Computed values

1. gas-phase reaction e + FeO(OH) → Fe(OH) + O⁺ + 2e: CCSD(T)//ωB97X-D3(BJ) (remark: not checked against measurements; a large triples correction; a ground state's spin is unsure) thermodynamic threshold energy at 0 K 18.21 eV